Calculated properties

amorphous oxide with a metal composition of In:Ga:Zn = 1:3:6, Zn atom (bonded to 4 O; 2.10 Å from the defect) at an O vacancy (charge +2; the missing O was bonded to 2 Ga and 2 Zn; nearest metals Zn at 2.1 Å, Ga at 2.5 Å, Zn at 2.5 Å, Ga at 3.3 Å and Ga at 3.3 Å); r2SCAN (remark: not checked against measurements; a learned potential made the glass; includes a lasting rearrangement of the glass; without the cell's charged background, about 0.2 eV higher per unit of positive charge; with the core hole its sign may differ); Zn 1s binding energy shift in the initial-state approximation, relative to the Zn mean in the pristine film: 0.30 eV; Zn 1s binding energy shift in the initial-state approximation, relative to the same atom without the defect: 0.04 eV
indium zinc oxide (amorphous, 1 In per 1 Zn), Zn atom (bonded to 5 O; to 4 O without the defect; 2.51 Å from the defect) at interstitial H (charge -1; as a hydroxyl; nearest metals Zn at 2.5 Å, Zn at 2.5 Å, In at 2.6 Å, In at 2.9 Å and In at 3.1 Å); r2SCAN (remark: not checked against measurements; a learned potential made the glass; it may ionize in a larger cell; metals trap two of the electrons, and in HSE06 such forms are almost never as stable as charge +1; includes a lasting rearrangement of the glass; without the cell's charged background, about 0.2 eV higher per unit of positive charge; with the core hole its sign may differ); Zn 1s binding energy shift in the initial-state approximation, relative to the Zn mean in the pristine film: 0.08 eV; Zn 1s binding energy shift in the initial-state approximation, relative to the same atom without the defect: 0.04 eV
gallium zinc oxide (amorphous, 1 Ga per 5 Zn), Zn atom (bonded to 4 O and 1 H; to 4 O without the defect; 1.76 Å from the defect) at interstitial H (charge -1; as H on metal; nearest metals Zn at 1.6 Å, Zn at 1.8 Å, Zn at 3.1 Å, Zn at 3.2 Å and Ga at 3.3 Å); r2SCAN (remark: not checked against measurements; a learned potential made the glass; usually not the lowest form at this charge; without the cell's charged background, about 0.2 eV higher per unit of positive charge; with the core hole its sign may differ); Zn 1s binding energy shift in the initial-state approximation, relative to the Zn mean in the pristine film: 0.13 eV; Zn 1s binding energy shift in the initial-state approximation, relative to the same atom without the defect: 0.00 eV
amorphous InGaZnO4 (cooled at 270 K/ps), Zn atom (bonded to 4 O; to 5 O without the defect; 1.87 Å from the defect) at an O vacancy (charge +2; the missing O was bonded to 1 In, 1 Ga and 1 Zn; nearest metals Zn at 1.9 Å, In at 2.2 Å, Zn at 2.5 Å, Ga at 3.1 Å and Zn at 3.4 Å); r2SCAN (remark: not checked against measurements; a learned potential made the glass; includes a lasting rearrangement of the glass; without the cell's charged background, about 0.2 eV higher per unit of positive charge; with the core hole its sign may differ); Zn 1s binding energy shift in the initial-state approximation, relative to the Zn mean in the pristine film: 0.14 eV; Zn 1s binding energy shift in the initial-state approximation, relative to the same atom without the defect: 0.47 eV
indium zinc oxide (amorphous, 1 In per 5 Zn), Zn atom (with a share of the trapped electrons; neighbours O at 1.87 and 2.00 Å; nearest metal Zn at 2.35 Å; 1.99 Å from the defect) at an O vacancy holding one H (charge -1; as H on metal; the missing O was bonded to 1 In and 3 Zn; nearest metals Zn at 1.9 Å, Zn at 2.0 Å, Zn at 2.1 Å, In at 2.6 Å and Zn at 3.1 Å); r2SCAN (remark: not checked against measurements; a learned potential made the glass; metals trap two of the electrons, and in HSE06 such forms are almost never as stable as charge +1; without the cell's charged background, about 0.2 eV higher per unit of positive charge; with the core hole its sign may differ); Zn 1s binding energy shift in the initial-state approximation, relative to the Zn mean in the pristine film: 1.28 eV; Zn 1s binding energy shift in the initial-state approximation, relative to the same atom without the defect: 1.13 eV
indium zinc oxide (amorphous, 5 In per 1 Zn), Zn atom (neighbours O at 1.90, 1.97, 2.00 and 2.11 Å; nearest metal In at 3.00 Å), pristine, quenched model 6; r2SCAN (remark: not checked against measurements; a learned potential made the glass); Zn 1s binding energy shift in the initial-state approximation, relative to the Zn mean in the pristine film: -0.08 eV
gallium zinc oxide (amorphous, 1 Ga per 1 Zn), Zn atom (bonded to 5 O; 2.65 Å from the defect) at interstitial H (charge +1; as a hydroxyl; nearest metals Zn at 2.3 Å, Ga at 2.6 Å, Ga at 2.6 Å, Zn at 2.6 Å and Zn at 2.7 Å); r2SCAN (remark: not checked against measurements; a learned potential made the glass; without the cell's charged background, about 0.2 eV higher per unit of positive charge; with the core hole its sign may differ); Zn 1s binding energy shift in the initial-state approximation, relative to the Zn mean in the pristine film: 0.42 eV; Zn 1s binding energy shift in the initial-state approximation, relative to the same atom without the defect: 0.18 eV
amorphous In-Zn oxide (In:Zn = 1:3), Zn atom (bonded to 4 O; 2.95 Å from the defect) at an O vacancy holding one H (charge +1; as H on metal; the missing O was bonded to 4 Zn; nearest metals Zn at 1.9 Å, Zn at 2.0 Å, Zn at 2.0 Å, Zn at 3.0 Å and Zn at 3.5 Å); r2SCAN (remark: not checked against measurements; a learned potential made the glass; without the cell's charged background, about 0.2 eV higher per unit of positive charge; with the core hole its sign may differ); Zn 1s binding energy shift in the initial-state approximation, relative to the Zn mean in the pristine film: 0.23 eV; Zn 1s binding energy shift in the initial-state approximation, relative to the same atom without the defect: 0.43 eV
amorphous oxide with a metal composition of In:Ga:Zn = 5:1:6, Zn atom (bonded to 4 O; 3.66 Å from the defect) at an O vacancy (charge 0; the missing O was bonded to 3 In and 1 Zn; nearest metals Zn at 1.6 Å, In at 2.1 Å, In at 2.3 Å, In at 2.8 Å and In at 2.9 Å); r2SCAN (remark: not checked against measurements; a learned potential made the glass; with the core hole its sign may differ); Zn 1s binding energy shift in the initial-state approximation, relative to the Zn mean in the pristine film: 0.40 eV; Zn 1s binding energy shift in the initial-state approximation, relative to the same atom without the defect: -0.01 eV
gallium zinc oxide (amorphous, 1 Ga per 2 Zn), Zn atom (bonded to 4 O; 3.31 Å from the defect) at interstitial H (charge +1; as a hydroxyl; nearest metals Ga at 2.5 Å, Zn at 2.5 Å, Zn at 2.8 Å, Ga at 3.0 Å and Zn at 3.3 Å); r2SCAN (remark: not checked against measurements; a learned potential made the glass; includes a lasting rearrangement of the glass; without the cell's charged background, about 0.2 eV higher per unit of positive charge; with the core hole its sign may differ); Zn 1s binding energy shift in the initial-state approximation, relative to the Zn mean in the pristine film: -0.16 eV; Zn 1s binding energy shift in the initial-state approximation, relative to the same atom without the defect: 0.14 eV
amorphous oxide with a metal composition of In:Ga:Zn = 2:3:1, Zn atom (bonded to 4 O; 3.96 Å from the defect) at an O vacancy (charge 0; the missing O was bonded to 3 In and 1 Ga; nearest metals In at 1.7 Å, In at 2.3 Å, Ga at 2.5 Å, Ga at 2.8 Å and In at 2.8 Å); r2SCAN (remark: not checked against measurements; a learned potential made the glass; with the core hole its sign may differ); Zn 1s binding energy shift in the initial-state approximation, relative to the Zn mean in the pristine film: 0.50 eV; Zn 1s binding energy shift in the initial-state approximation, relative to the same atom without the defect: 0.27 eV
gallium zinc oxide (amorphous, 2 Ga per 1 Zn), Zn atom (bonded to 3 O; 3.98 Å from the defect) at an O vacancy holding one H (charge +1; as H on metal; the missing O was bonded to 2 Ga and 1 Zn; nearest metals Ga at 1.9 Å, Zn at 2.0 Å, Ga at 2.5 Å, Ga at 2.5 Å and Zn at 3.5 Å); r2SCAN (remark: not checked against measurements; a learned potential made the glass; includes a lasting rearrangement of the glass; without the cell's charged background, about 0.2 eV higher per unit of positive charge; with the core hole its sign may differ); Zn 1s binding energy shift in the initial-state approximation, relative to the Zn mean in the pristine film: 0.89 eV; Zn 1s binding energy shift in the initial-state approximation, relative to the same atom without the defect: 0.12 eV
indium zinc oxide (amorphous, 2 In per 1 Zn), Zn atom (bonded to 4 O; 3.42 Å from the defect) at interstitial H (charge -1; as a hydroxyl; nearest metals Zn at 2.3 Å, In at 2.5 Å, In at 2.7 Å, In at 2.8 Å and In at 2.9 Å); r2SCAN (remark: not checked against measurements; a learned potential made the glass; it may ionize in a larger cell; metals trap two of the electrons, and in HSE06 such forms are almost never as stable as charge +1; without the cell's charged background, about 0.2 eV higher per unit of positive charge; with the core hole its sign may differ); Zn 1s binding energy shift in the initial-state approximation, relative to the Zn mean in the pristine film: -0.04 eV; Zn 1s binding energy shift in the initial-state approximation, relative to the same atom without the defect: -0.02 eV
amorphous Ga-Zn oxide (Ga:Zn = 5:1), Zn atom (bonded to 4 O; 3.89 Å from the defect) at an O vacancy (charge 0; the missing O was bonded to 3 Ga; nearest metals Ga at 1.5 Å, Ga at 1.5 Å, Ga at 2.4 Å, Ga at 2.9 Å and Ga at 3.3 Å); r2SCAN (remark: not checked against measurements; a learned potential made the glass; with the core hole its sign may differ); Zn 1s binding energy shift in the initial-state approximation, relative to the Zn mean in the pristine film: -0.29 eV; Zn 1s binding energy shift in the initial-state approximation, relative to the same atom without the defect: -0.06 eV
amorphous oxide with a metal composition of In:Ga:Zn = 2:1:2, Zn atom (bonded to 4 O; 3.26 Å from the defect) at an O vacancy holding one H (charge +1; as H on metal; the missing O was bonded to 1 Ga and 3 Zn; nearest metals Zn at 2.0 Å, Zn at 2.2 Å, Ga at 2.3 Å, Zn at 2.7 Å and Zn at 3.3 Å); r2SCAN (remark: not checked against measurements; a learned potential made the glass; without the cell's charged background, about 0.2 eV higher per unit of positive charge; with the core hole its sign may differ); Zn 1s binding energy shift in the initial-state approximation, relative to the Zn mean in the pristine film: 0.14 eV; Zn 1s binding energy shift in the initial-state approximation, relative to the same atom without the defect: 0.29 eV
amorphous oxide with a metal composition of In:Ga:Zn = 2:1:3, Zn atom (neighbours O at 1.96, 1.98, 2.14 and 2.37 Å; H at 1.61 Å; nearest metal Ga at 2.65 Å; 1.61 Å from the defect) at an O vacancy holding one H (charge -1; as H on metal; the missing O was bonded to 2 In, 1 Ga and 1 Zn; nearest metals In at 1.8 Å, In at 2.2 Å, Ga at 2.4 Å, Zn at 2.8 Å and Zn at 3.4 Å); r2SCAN (remark: not checked against measurements; a learned potential made the glass; it may ionize in a larger cell; metals trap two of the electrons, and in HSE06 such forms are almost never as stable as charge +1; includes a lasting rearrangement of the glass; without the cell's charged background, about 0.2 eV higher per unit of positive charge; with the core hole its sign may differ); Zn 1s binding energy shift in the initial-state approximation, relative to the Zn mean in the pristine film: 0.41 eV; Zn 1s binding energy shift in the initial-state approximation, relative to the same atom without the defect: -0.52 eV
amorphous oxide with a metal composition of In:Ga:Zn = 1:3:2, Zn atom (bonded to 4 O; 2.79 Å from the defect) at interstitial H (charge -1; as H on metal; nearest metals Ga at 1.8 Å, Zn at 1.8 Å, Zn at 2.8 Å, In at 2.9 Å and Ga at 3.1 Å); r2SCAN (remark: not checked against measurements; a learned potential made the glass; usually not the lowest form at this charge; without the cell's charged background, about 0.2 eV higher per unit of positive charge; with the core hole its sign may differ); Zn 1s binding energy shift in the initial-state approximation, relative to the Zn mean in the pristine film: -0.20 eV; Zn 1s binding energy shift in the initial-state approximation, relative to the same atom without the defect: -0.10 eV
amorphous oxide with a metal composition of In:Ga:Zn = 10:1:1, Zn atom (bonded to 5 O; to 4 O without the defect; 3.37 Å from the defect) at an O vacancy holding two H (charge 0; as two H on metals; the missing O was bonded to 3 In and 1 Ga; nearest metals Ga at 1.8 Å, In at 2.3 Å, In at 2.4 Å, In at 2.5 Å and In at 3.6 Å); r2SCAN (remark: not checked against measurements; a learned potential made the glass; includes a lasting rearrangement of the glass; with the core hole its sign may differ); Zn 1s binding energy shift in the initial-state approximation, relative to the Zn mean in the pristine film: -0.42 eV; Zn 1s binding energy shift in the initial-state approximation, relative to the same atom without the defect: -0.46 eV
amorphous oxide with a metal composition of In:Ga:Zn = 1:1:2, Zn atom (bonded to 3 O; to 4 O without the defect; 1.72 Å from the defect) (the higher in shift of 2 such) at an O vacancy (charge 0; the missing O was bonded to 1 Ga and 3 Zn; nearest metals Ga at 1.4 Å, Zn at 1.7 Å, Zn at 1.7 Å, Zn at 2.3 Å and Zn at 3.3 Å); r2SCAN (remark: not checked against measurements; a learned potential made the glass; with the core hole its sign may differ); Zn 1s binding energy shift in the initial-state approximation, relative to the Zn mean in the pristine film: 0.75 eV; Zn 1s binding energy shift in the initial-state approximation, relative to the same atom without the defect: 0.90 eV
indium zinc oxide (amorphous, 1 In per 2 Zn), Zn atom (bonded to 4 O; to 5 O without the defect; 2.21 Å from the defect) at an O vacancy (charge +2; the missing O was bonded to 1 In and 3 Zn; nearest metals Zn at 1.6 Å, Zn at 2.2 Å, Zn at 2.2 Å, In at 3.2 Å and In at 3.3 Å); r2SCAN (remark: not checked against measurements; a learned potential made the glass; includes a lasting rearrangement of the glass; without the cell's charged background, about 0.2 eV higher per unit of positive charge; with the core hole its sign may differ); Zn 1s binding energy shift in the initial-state approximation, relative to the Zn mean in the pristine film: 0.08 eV; Zn 1s binding energy shift in the initial-state approximation, relative to the same atom without the defect: -0.08 eV